Relaxed structures from a DFT study of interstitial O near the interface of amorphous HfO2 on amorphous InGa3Zn2O8

They can include metastable forms and reference structures, such as a clean host or a free molecule. Learned potentials proposed many of the starting structures, and made any amorphous part.

A periodic cell (Ga30Hf40In10O161Zn20, charge +2), relaxed in r2SCAN:
261
Lattice="11 0 0 0 11 0 0 0 25.96" pbc="T T T"
O 6.281 8.388 0.008
Ga 0.862 4.83 0.178
O 0.626 1.325 0.387
Ga 1.803 9.354 0.543
O 4.521 5.726 0.724
O 4.292 10.985 0.661
O 0.438 8.126 0.873
O 3.44 8.449 0.887
Zn 4.767 1.886 0.97
O 10.274 5.835 0.95
In 9.74 2.425 1.094
O 7.678 9.949 1.313
Zn 7.275 0.837 1.71
O 1.833 5.503 1.655
O 7.179 5.848 1.689
Zn 7.079 7.949 1.749
In 9.809 9.776 1.798
O 1.093 10.377 1.948
Zn 5.706 4.561 2.043
Ga 1.422 1.294 2.125
O 6.224 2.61 2.139
Ga 4.508 9.766 2.08
O 3.173 2.031 2.181
Ga 0.526 6.767 2.26
O 8.967 7.766 2.329
O 9.341 0.822 2.441
O 0.594 3.033 2.382
In 3.487 6.755 2.425
Ga 8.895 5.6 2.518
O 8.883 3.71 2.553
Zn 2.632 3.845 2.684
O 5.247 8.071 2.829
O 5.798 0.062 2.979
O 1.753 7.841 3.117
O 4.254 4.896 3.361
O 3.391 10.156 3.501
Zn 7.531 2.871 3.637
O 10.591 5.81 3.554
Zn 4.076 1.02 3.699
Ga 1.546 9.644 3.706
Ga 0.173 4.078 3.878
O 10.297 9.612 3.949
O 1.197 0.754 4.067
O 8.173 6.014 4.285
In 10.113 0.771 4.465
In 9.044 7.933 4.484
Ga 6.751 10.638 4.476
O 1.908 4.278 4.558
Ga 5.444 7.853 4.684
O 7.092 8.873 4.706
O 8.052 0.956 4.906
O 3.499 6.907 4.867
O 10.24 2.963 5.008
Ga 3.485 5.055 5.135
O 6.593 3.507 5.157
O 3.699 1.974 5.27
O 1.587 9.252 5.541
Ga 7.208 5.161 5.55
O 5.904 6.422 5.716
O 5.903 0.27 5.993
In 1.922 1.237 6.015
Ga 2.781 8.04 6.116
Zn 5.034 2.853 6.293
O 4.603 8.693 6.32
O 9.735 7.892 6.448
O 10.831 0.314 6.536
Ga 7.553 1.124 6.723
Zn 0.018 9.307 6.651
Ga 10.443 3.401 6.767
O 4.075 4.566 6.832
Ga 4.745 10.382 7.076
O 1.062 2.665 7.296
O 10.551 5.135 7.316
O 7.958 5.186 7.265
O 2.972 10.838 7.285
Zn 5.713 7.294 7.379
O 6.439 2.316 7.59
O 9.131 2.3 7.573
Ga 9.139 6.606 7.612
O 2.052 7.475 7.717
O 8.327 10.748 7.785
Ga 9.962 0.582 8.204
Zn 0.949 5.924 8.247
O 7.43 7.641 8.243
O 4.002 2.087 8.292
O 5.772 10.39 8.612
In 7.728 3.632 8.681
Ga 4.192 4.878 8.691
O 0.375 9.84 8.661
O 4.563 6.788 8.867
Ga 7.476 9.411 8.853
Ga 2.188 10.368 8.873
Zn 5.674 1.395 9.142
Zn 1.372 2.631 9.087
O 3.487 3.078 9.145
O 10.207 6.905 9.214
O 5.945 4.641 9.495
Ga 2.846 7.462 9.461
O 2.406 5.519 9.588
O 3.427 9.245 9.653
O 1.916 0.821 9.939
O 9.961 1.017 10.032
Ga 10.716 8.688 10.008
O 7.22 2.021 10.105
O 8.953 9.352 10.133
In 6.333 6.648 10.177
O 8.84 4.173 10.447
O 6.439 8.847 10.477
O 1.33 7.837 10.605
O 4.823 0.779 10.718
Ga 9.561 5.876 10.686
Ga 4.892 9.919 10.659
O 1.133 3.16 10.836
Ga 8.384 0.907 11.033
Zn 0.506 0.39 11.17
In 3.238 1.997 11.244
O 8.148 6.867 11.184
Ga 1.858 4.869 11.401
Zn 7.267 3.464 11.589
O 3.544 4.029 11.64
O 10.978 5.321 11.69
Ga 7.964 8.809 11.689
O 5.064 6.712 11.851
O 0.063 9.584 11.866
In 10.293 3.139 12.094
O 7.712 10.677 12.218
O 4.652 9.496 12.419
O 8.375 2.098 12.499
Ga 4.727 5.075 12.511
Ga 1.125 8.034 12.5
O 10.968 1.255 12.819
O 2.11 6.303 12.807
O 2.784 0.887 12.911
O 6.226 4.134 12.95
Zn 5.708 8.06 13.186
O 1.252 3.672 13.38
O 10.592 7.398 13.42
O 7.61 8.238 13.384
Zn 10.354 10.384 13.489
Zn 3.469 10.197 13.658
O 9.673 4.222 13.813
Hf 0.25 5.506 13.89
O 2.134 8.616 14.022
Hf 7.396 0.786 14.107
Hf 1.542 1.877 14.144
O 4.296 5.245 14.352
Zn 8.93 7.433 14.562
O 5.713 2.022 14.695
Hf 3.182 6.926 14.718
O 8.911 10.657 14.752
O 4.923 7.951 14.946
Hf 5.736 4.016 15.042
O 0.545 10.815 15.044
O 8.447 2.126 15.332
O 6.115 10.612 15.269
O 1.662 5.678 15.371
O 3.011 2.42 15.498
O 3.291 10.573 15.538
O 7.327 5.057 15.585
O 10.068 5.946 15.622
O 0.361 2.206 15.769
Hf 9.128 4.073 15.824
Hf 9.923 0.846 16.119
Hf 4.592 0.991 16.12
O 7.942 7.87 16.164
Hf 1.551 9.466 16.176
Hf 6.162 8.864 16.436
O 2.702 7.694 16.592
O 10.985 8.109 16.697
O 5.386 3.939 17.012
O 10.953 4.128 17.066
Hf 0.679 6.208 17.093
Hf 1.817 2.995 17.159
O 5.46 7.188 17.537
O 10.138 10.381 17.501
O 5.944 1.211 17.607
O 8.428 4.274 17.722
Hf 9.133 8.496 17.748
Hf 6.848 5.638 17.795
O 9.5 1.835 17.883
O 3.486 1.875 17.892
O 4.937 9.719 17.921
O 7.493 9.708 17.888
O 2.136 10.099 17.903
O 2.181 4.829 18.015
Hf 3.676 8.087 18.436
O 1.029 1.789 18.565
O 8.229 6.852 18.684
Hf 5.269 2.848 18.796
Hf 10.048 3.649 18.909
O 10.745 5.767 18.912
O 1.65 7.51 18.98
Hf 6.403 10.945 19.215
Hf 10.067 0.422 19.255
Hf 2.667 0.506 19.327
O 6.059 4.779 19.403
O 10.132 8.439 19.545
O 3.834 6.464 19.675
O 6.909 2.096 19.792
Hf 1.776 5.617 19.925
O 4.623 0.933 19.99
O 3.248 9.421 20.09
O 8.356 10.805 20.114
O 0.766 10.793 20.188
O 0.72 3.902 20.328
O 8.846 4.53 20.268
O 4.176 3.443 20.423
O 9.842 2.087 20.462
Hf 9.46 6.502 20.451
Hf 0.964 8.774 20.514
O 6.132 9.743 20.92
O 2.356 1.607 21.131
Hf 4.749 5.32 21.169
Hf 7.62 3.242 21.281
O 0.408 6.788 21.273
O 8.049 7.685 21.316
Hf 0.548 2.284 21.531
O 2.667 5.592 21.746
Hf 8.092 9.629 21.797
Hf 4.367 9.042 21.857
O 10.261 9.458 21.936
Hf 4.204 2.005 21.988
O 6.643 4.894 21.971
O 5.291 7.175 22.014
O 2.278 8.436 22.15
O 6.22 2.14 22.502
O 9.136 5.716 22.485
O 4.222 10.959 22.515
O 8.703 2.79 22.935
O 4.242 3.969 22.891
Hf 7.23 6.671 22.939
O 0.48 3.467 23.128
Hf 1.623 6.763 23.075
O 0.419 0.926 23.228
O 7.166 8.713 23.476
O 8.654 10.764 23.48
Hf 10.654 10.145 23.737
Hf 9.664 4.355 23.855
O 3.17 1.714 24.016
O 0.338 8.203 23.987
O 4.271 8.918 24.009
Hf 7.096 2.194 24.393
O 3.093 6.349 24.411
O 0.302 5.783 24.512
O 5.786 5.955 24.455
Hf 3.92 10.859 24.549
O 6.062 0.311 24.679
Hf 1.269 2.158 24.664
O 8.446 6.622 24.743
Hf 4.13 4.468 24.777
O 8.028 3.927 25.043
O 1.916 10.302 24.951
Hf 7.486 9.95 25.117
Hf 4.622 7.447 25.332
O 5.423 3.002 25.401
Hf 10.177 7.344 25.39
O 10.665 3.482 25.524
O 2.325 3.806 25.471
O 9.576 9.415 25.493
Zn 7.198 5.475 25.787
O 8.182 1.27 25.905

A periodic cell (Ga30Hf40In10O161Zn20, charge +2), relaxed in r2SCAN:
261
Lattice="11 0 0 0 11 0 0 0 25.96" pbc="T T T"
O 6.265 8.393 0.015
Ga 0.86 4.846 0.179
O 0.571 1.323 0.364
Ga 1.799 9.355 0.533
O 4.509 5.731 0.722
O 4.29 10.978 0.663
Zn 4.757 1.897 0.913
O 0.457 8.112 0.869
O 3.43 8.445 0.903
O 10.268 5.837 0.953
In 9.709 2.438 1.075
O 7.669 9.943 1.313
Zn 7.252 0.827 1.707
O 1.825 5.516 1.665
O 7.172 5.847 1.683
Zn 7.074 7.944 1.752
In 9.8 9.785 1.773
O 1.08 10.387 1.927
Zn 5.683 4.575 2.044
Ga 1.379 1.301 2.095
O 3.125 2.051 2.09
O 6.178 2.611 2.142
Ga 4.505 9.736 2.07
Ga 0.513 6.77 2.274
O 8.979 7.775 2.305
O 9.316 0.827 2.431
O 0.574 3.026 2.395
In 3.469 6.765 2.44
Ga 8.894 5.601 2.503
O 8.873 3.709 2.552
Zn 2.619 3.851 2.698
O 5.234 8.068 2.855
O 5.792 0.041 2.969
O 1.72 7.851 3.168
O 4.236 4.932 3.369
Zn 4.064 1 3.524
O 3.367 10.179 3.486
Zn 7.511 2.854 3.611
O 10.581 5.791 3.554
Ga 1.496 9.659 3.702
Ga 0.158 4.061 3.904
O 10.328 9.603 3.914
O 1.171 0.734 4.072
O 8.164 6.072 4.249
In 10.047 0.773 4.44
In 9.053 7.959 4.466
Ga 6.719 10.635 4.494
O 1.89 4.319 4.563
Ga 5.445 7.848 4.718
O 7.09 8.873 4.713
O 3.954 2.442 4.784
O 7.995 0.96 4.918
O 3.485 6.94 4.9
O 10.27 2.922 5.044
O 6.739 3.542 5.183
Ga 3.466 5.082 5.157
Ga 7.288 5.214 5.555
O 1.631 9.385 5.613
O 5.901 6.393 5.722
O 5.845 0.26 5.991
O 3.527 1.811 5.993
In 1.679 0.791 6.136
Ga 2.79 8.074 6.161
Zn 5.191 3.118 6.294
O 9.755 7.81 6.426
O 4.611 8.69 6.37
O 10.629 0.138 6.486
Zn 0.009 9.191 6.749
Ga 7.46 1.125 6.76
Ga 10.457 3.323 6.821
O 4.035 4.581 6.873
Ga 4.758 10.379 7.151
O 10.593 5.051 7.329
O 7.967 5.185 7.296
Zn 5.67 7.203 7.418
O 0.818 2.237 7.492
O 9.024 2.288 7.532
O 3.014 10.841 7.505
O 6.303 2.305 7.637
Ga 9.114 6.607 7.65
O 2.043 7.466 7.735
O 8.273 10.773 7.823
Ga 9.927 0.652 8.19
O 7.414 7.648 8.233
Zn 0.953 5.881 8.272
In 7.709 3.6 8.699
O 0.411 9.806 8.678
O 5.751 10.416 8.687
Ga 4.195 4.67 8.828
O 4.567 6.655 8.903
Ga 7.458 9.419 8.867
Zn 1.815 2.573 9.018
Ga 2.214 10.248 9.044
Zn 5.46 1.544 9.222
O 3.786 2.842 9.17
O 10.212 6.877 9.204
Ga 2.872 7.363 9.484
O 6.017 4.618 9.597
O 2.397 5.451 9.598
O 3.485 9.122 9.737
O 9.909 1.012 10.031
Ga 10.722 8.676 10.026
O 1.99 0.726 10.056
O 7.167 2.038 10.113
O 8.963 9.316 10.126
In 6.34 6.638 10.202
O 8.874 4.143 10.452
O 6.463 8.818 10.498
O 1.326 7.81 10.605
Ga 9.575 5.853 10.684
Ga 4.933 9.9 10.687
O 4.862 0.733 10.836
O 1.193 3.122 10.762
Ga 8.32 0.914 11.019
Zn 0.468 0.432 11.145
O 8.171 6.846 11.2
In 3.297 2.009 11.271
Ga 1.865 4.795 11.424
Zn 7.229 3.467 11.573
O 3.583 4.053 11.672
O 10.995 5.296 11.683
Ga 7.998 8.792 11.691
O 5.084 6.737 11.888
O 0.076 9.589 11.865
In 10.289 3.132 12.02
O 7.727 10.656 12.217
O 8.347 2.092 12.503
Ga 4.745 5.101 12.544
Ga 1.134 8.033 12.499
O 4.682 9.49 12.465
O 10.971 1.281 12.816
O 2.118 6.315 12.823
O 2.829 0.921 12.973
O 6.257 4.171 12.976
Zn 5.736 8.066 13.216
O 1.298 3.697 13.329
O 10.592 7.386 13.403
O 7.635 8.236 13.396
Zn 10.362 10.403 13.475
Zn 3.473 10.214 13.664
O 9.716 4.182 13.81
Hf 0.261 5.499 13.874
O 2.135 8.63 14.031
Hf 7.402 0.798 14.094
Hf 1.539 1.91 14.127
O 4.306 5.252 14.384
Zn 8.952 7.428 14.575
O 5.714 2.03 14.692
Hf 3.176 6.925 14.718
O 8.919 10.671 14.741
Hf 5.754 4.022 15.044
O 4.928 7.952 14.961
O 0.548 10.826 15.045
O 8.442 2.132 15.336
O 6.118 10.617 15.273
O 1.663 5.67 15.371
O 3.003 2.428 15.508
O 7.343 5.068 15.59
O 10.071 5.951 15.608
O 3.305 10.563 15.556
O 0.357 2.226 15.758
Hf 9.139 4.073 15.813
Hf 9.927 0.854 16.11
Hf 4.59 1.003 16.113
O 7.945 7.883 16.162
Hf 1.553 9.474 16.17
Hf 6.164 8.877 16.439
O 2.692 7.69 16.595
O 10.982 8.114 16.692
O 5.404 3.946 17.02
O 10.954 4.139 17.065
Hf 0.683 6.216 17.087
Hf 1.815 3.002 17.157
O 5.461 7.189 17.539
O 10.136 10.389 17.497
O 5.935 1.211 17.607
O 8.434 4.278 17.72
Hf 9.136 8.504 17.746
Hf 6.851 5.638 17.794
O 9.502 1.842 17.879
O 3.484 1.885 17.896
O 4.942 9.716 17.937
O 7.495 9.715 17.893
O 2.136 10.098 17.907
O 2.183 4.836 18.017
Hf 3.676 8.09 18.432
O 1.026 1.791 18.562
O 8.232 6.858 18.682
Hf 5.266 2.853 18.794
Hf 10.045 3.657 18.903
O 10.747 5.776 18.911
O 1.65 7.515 18.983
Hf 6.399 10.949 19.218
Hf 10.064 0.429 19.25
Hf 2.662 0.512 19.322
O 6.065 4.781 19.412
O 10.133 8.448 19.545
O 3.837 6.468 19.673
O 6.907 2.099 19.788
Hf 1.774 5.621 19.922
O 4.618 0.938 19.994
O 3.244 9.422 20.094
O 8.354 10.811 20.116
O 0.762 10.8 20.188
O 0.718 3.908 20.328
O 8.845 4.539 20.266
O 4.172 3.451 20.42
Hf 9.459 6.512 20.446
O 9.837 2.094 20.46
Hf 0.967 8.782 20.511
O 6.13 9.754 20.929
O 2.35 1.614 21.13
Hf 4.748 5.325 21.168
Hf 7.616 3.252 21.272
O 0.406 6.798 21.273
O 8.046 7.695 21.315
Hf 0.542 2.291 21.526
O 2.667 5.606 21.743
Hf 8.089 9.638 21.8
Hf 4.363 9.047 21.857
O 10.254 9.47 21.939
Hf 4.199 2.01 21.981
O 6.64 4.899 21.977
O 5.29 7.182 22.013
O 2.271 8.448 22.155
O 6.216 2.143 22.493
O 9.135 5.726 22.479
O 4.211 10.964 22.515
O 8.695 2.803 22.932
O 4.233 3.974 22.884
Hf 7.229 6.678 22.935
O 0.47 3.474 23.127
Hf 1.614 6.774 23.072
O 0.416 0.934 23.224
O 7.171 8.715 23.484
O 8.646 10.777 23.487
Hf 10.647 10.155 23.738
Hf 9.657 4.37 23.857
O 3.161 1.722 24.023
O 0.328 8.212 23.99
O 4.265 8.922 24.012
Hf 7.099 2.194 24.378
O 3.085 6.354 24.407
O 0.298 5.795 24.513
O 5.781 5.96 24.453
Hf 3.912 10.864 24.544
O 6.052 0.317 24.675
Hf 1.254 2.171 24.66
O 8.448 6.606 24.74
Hf 4.118 4.475 24.769
O 1.911 10.307 24.948
O 8.033 3.917 25.054
Hf 7.473 9.955 25.12
Hf 4.617 7.445 25.331
O 5.426 3.014 25.379
Hf 10.171 7.35 25.395
O 10.662 3.501 25.525
O 2.316 3.817 25.47
O 9.571 9.418 25.497
Zn 7.188 5.467 25.783
O 8.163 1.269 25.907

A periodic cell (Ga30Hf40In10O161Zn20, charge +2), relaxed in r2SCAN:
261
Lattice="11 0 0 0 11 0 0 0 25.96" pbc="T T T"
O 6.28 8.357 -0.002
Ga 0.821 4.834 0.157
O 0.562 1.284 0.348
Ga 1.782 9.319 0.532
O 4.498 5.717 0.686
O 4.288 10.952 0.66
O 10.226 5.814 0.948
O 0.447 8.064 0.85
O 3.428 8.426 0.885
Zn 4.739 1.855 0.978
In 9.68 2.413 1.079
O 7.627 9.935 1.323
O 1.794 5.508 1.622
Zn 7.229 0.812 1.733
O 7.148 5.814 1.674
Zn 7.033 7.926 1.761
In 9.765 9.752 1.786
O 1.032 10.335 1.917
Zn 5.689 4.524 1.996
Ga 1.355 1.248 2.095
O 6.205 2.58 2.143
Ga 4.494 9.744 2.096
O 3.112 1.989 2.152
O 0.525 2.985 2.334
Ga 0.472 6.735 2.268
O 8.927 7.746 2.32
O 9.291 0.797 2.433
In 3.451 6.766 2.384
Zn 2.553 3.821 2.549
Ga 8.838 5.577 2.522
O 8.88 3.679 2.623
O 5.234 8.041 2.857
O 5.737 0.038 3.017
O 1.686 7.806 3.15
O 4.214 4.872 3.255
O 3.321 10.107 3.473
O 10.514 5.777 3.555
Zn 3.944 0.968 3.704
Zn 7.484 2.828 3.666
Ga 1.472 9.617 3.706
Ga 0.08 4.022 3.829
O 10.284 9.556 3.924
O 1.133 0.7 4.036
O 8.07 6.025 4.284
In 10.028 0.72 4.444
O 1.839 4.308 4.383
In 9.004 7.909 4.477
Ga 6.691 10.62 4.516
Ga 5.439 7.786 4.731
O 3.495 6.908 4.818
O 7.055 8.848 4.75
O 7.967 0.971 4.92
Ga 3.404 5.043 4.945
O 10.321 2.876 5.052
O 6.549 3.526 5.168
O 3.566 1.878 5.305
Ga 7.195 5.165 5.607
O 1.622 9.314 5.591
O 5.794 6.32 5.8
O 5.851 0.255 6.033
In 1.791 1.074 6.043
Ga 2.777 8.023 6.095
Zn 5.006 2.753 6.152
O 10.675 0.169 6.423
O 9.78 7.775 6.405
O 4.575 8.662 6.372
O 3.839 4.445 6.686
Zn 10.984 9.239 6.655
Ga 7.472 1.132 6.792
Ga 10.439 3.274 6.822
O 2.505 3.967 7.136
Ga 4.729 10.352 7.146
O 10.732 4.991 7.329
O 8.049 5.177 7.287
O 3.022 10.985 7.428
O 8.987 2.301 7.515
Zn 5.551 7.175 7.484
O 0.683 2.111 7.641
O 6.261 2.345 7.614
Ga 9.448 6.4 7.55
O 2.135 7.315 7.668
O 8.317 10.798 7.838
Zn 1.484 5.484 7.884
Ga 10.036 0.69 8.164
O 7.229 7.701 8.3
O 0.413 9.821 8.611
In 7.706 3.613 8.701
O 5.729 10.469 8.686
Zn 1.956 2.689 8.919
Ga 7.464 9.454 8.866
Ga 2.21 10.292 8.937
O 4.578 6.526 9.048
Zn 5.509 1.507 9.222
O 3.926 2.842 9.244
O 10.173 6.912 9.193
Ga 2.821 7.349 9.471
Ga 4.272 4.657 9.623
O 3.505 9.116 9.556
O 2.4 5.477 9.733
O 6.193 4.63 9.92
Ga 10.712 8.66 9.93
O 2.032 0.708 10.036
O 9.95 1.063 10.026
O 7.197 2.027 10.081
O 8.988 9.361 10.116
In 6.469 6.77 10.191
O 8.949 4.16 10.407
O 1.323 7.9 10.592
O 6.499 8.94 10.566
Ga 4.891 9.905 10.632
Ga 9.623 5.883 10.654
O 1.368 3.126 10.755
O 4.888 0.738 10.861
Ga 8.364 0.946 11.008
Zn 0.495 0.438 11.117
In 3.284 1.999 11.258
O 8.263 6.905 11.267
Zn 7.22 3.538 11.536
O 3.78 4.204 11.521
Ga 1.891 4.826 11.51
O 0.003 5.275 11.696
Ga 8.071 8.859 11.715
O 5.195 6.81 11.89
O 0.07 9.648 11.893
In 10.291 3.158 11.962
O 7.824 10.711 12.255
O 4.532 9.472 12.393
O 8.356 2.16 12.472
Ga 1.119 8.107 12.491
Ga 4.882 5.202 12.595
O 0.052 1.367 12.794
O 2.129 6.392 12.816
O 2.906 1.008 13.024
O 6.319 4.186 13.047
Zn 5.732 8.19 13.186
O 1.473 3.811 13.284
O 10.594 7.414 13.393
O 7.628 8.289 13.405
Zn 10.383 10.49 13.477
Zn 3.45 10.248 13.681
O 9.834 4.134 13.84
Hf 0.272 5.548 13.873
Hf 7.435 0.852 14.104
Hf 1.595 2.027 14.11
O 2.111 8.672 14.055
O 4.298 5.289 14.374
Zn 8.967 7.498 14.569
O 5.742 2.058 14.712
Hf 3.175 6.978 14.711
O 8.938 10.714 14.761
O 4.925 8.008 14.937
Hf 5.723 4.039 15.076
O 0.547 10.839 15.056
O 8.484 2.17 15.337
O 6.134 10.645 15.26
O 1.665 5.711 15.368
O 3.064 2.507 15.514
O 7.317 5.093 15.611
O 10.06 5.99 15.592
O 3.308 10.599 15.569
O 0.44 2.229 15.762
Hf 9.127 4.127 15.805
Hf 9.964 0.887 16.118
Hf 4.603 1.026 16.114
O 7.954 7.927 16.155
Hf 1.547 9.498 16.175
Hf 6.168 8.899 16.432
O 2.701 7.717 16.596
O 10.984 8.133 16.697
O 10.948 4.155 17.045
O 5.397 3.962 17.052
Hf 0.681 6.235 17.086
Hf 1.837 3.022 17.167
O 5.466 7.2 17.523
O 10.143 10.41 17.502
O 5.936 1.217 17.618
O 8.432 4.289 17.719
Hf 9.136 8.529 17.748
Hf 6.841 5.645 17.81
O 3.486 1.89 17.898
O 9.513 1.855 17.887
O 4.95 9.718 17.949
O 7.496 9.735 17.9
O 2.14 10.115 17.915
O 2.178 4.861 18.014
Hf 3.676 8.1 18.434
O 1.032 1.817 18.572
O 8.228 6.875 18.675
Hf 5.265 2.855 18.812
Hf 10.047 3.667 18.894
O 10.74 5.787 18.901
O 1.646 7.527 18.98
Hf 6.396 10.952 19.229
Hf 10.055 0.439 19.262
Hf 2.654 0.526 19.327
O 6.058 4.789 19.428
O 10.13 8.461 19.547
O 3.832 6.475 19.674
O 6.905 2.1 19.799
Hf 1.769 5.637 19.923
O 4.612 0.943 20.001
O 3.237 9.427 20.098
O 8.35 10.817 20.129
O 8.83 4.544 20.249
O 0.755 10.81 20.188
O 0.709 3.926 20.328
O 4.16 3.454 20.424
Hf 9.456 6.514 20.437
O 9.827 2.108 20.467
Hf 0.962 8.792 20.513
O 6.128 9.757 20.942
O 2.339 1.626 21.137
Hf 4.736 5.325 21.175
Hf 7.62 3.252 21.28
O 0.4 6.804 21.265
O 8.045 7.697 21.31
Hf 0.533 2.309 21.531
O 2.657 5.607 21.744
Hf 8.091 9.638 21.809
Hf 4.354 9.051 21.855
O 10.253 9.476 21.943
Hf 4.187 2.01 21.991
O 6.629 4.892 21.978
O 5.287 7.184 22.01
O 2.261 8.448 22.16
O 9.129 5.705 22.448
O 6.205 2.144 22.499
O 4.192 10.964 22.516
O 4.22 3.969 22.892
Hf 7.223 6.669 22.918
O 8.677 2.804 22.95
O 0.446 3.479 23.134
Hf 1.601 6.771 23.07
O 0.407 0.928 23.217
O 7.189 8.698 23.494
O 8.644 10.769 23.499
Hf 10.642 10.152 23.748
Hf 9.619 4.376 23.876
O 3.143 1.714 24.03
O 0.3 8.199 23.983
O 4.266 8.921 24.002
Hf 7.067 2.182 24.394
O 5.773 5.948 24.433
O 3.072 6.346 24.4
O 0.281 5.784 24.506
Hf 3.893 10.858 24.549
O 6.034 0.303 24.663
Hf 1.231 2.162 24.659
O 8.457 6.525 24.706
Hf 4.098 4.459 24.782
O 1.898 10.272 24.944
O 8.012 3.885 25.092
Hf 7.46 9.954 25.13
Hf 4.616 7.437 25.306
O 5.393 2.993 25.412
Hf 10.149 7.337 25.389
O 10.634 3.475 25.522
O 2.296 3.8 25.485
O 9.548 9.394 25.511
Zn 7.161 5.457 25.77
O 8.142 1.235 25.907
